Simulation summary

| Formula | Space group | Theory | Formation energy from the elements [eV atom⁻¹] |
|---|---|---|---|
| GdMgAu5 | No. 119 | DFT (r2SCAN) | -0.61 |